First-principles data

[LDA] NaCl-type tin monoarsenide: mean atomic volume = 23 Å^3/atom
[WC] orthorhombic ZrNbW₂N₄ (Pmm2): density of states within about 0.2 eV of the Fermi energy = 0.298 states/eV per atom
[PBEsol] trigonal NbGaF₆ (P312), biaxially strained by +0.8% in the (0001) plane (remark: doubtful): unit-cell edge length a = 5.662 angstrom, length of lattice vector c = 5.410 angstrom
[MACE-MPA-0+D3(BJ) (machine-learned potential)] trigonal ordered Sn₀.₅Ge₀.₅ (P3m1), biaxially strained by +0.75% in the (112̄0) plane: lowest zone-center optical phonon frequency (negative if imaginary) = 35.16 1/cm
[HSE06+D3(BJ)] monoclinic SbS₂ (C2/m): computed band gap = 1.1 eV
[EDIP (force field)] open-framework Si (Si24) (Cmcm), +0.5% biaxial strain in the (010) plane: E_strain = 0.411 meV per atom, direction-averaged in-plane stress σ_ip (positive for tension) = 0.577 GPa
[PBEsol] cubic MgO₂ (magnesium dioxide) (Pa3̄): static relative permittivity = 6
[MACE-MPA-0 (machine-learned potential)] monoclinic LiCdAlTe₃ (Cm): bulk elastic modulus = 29 GPa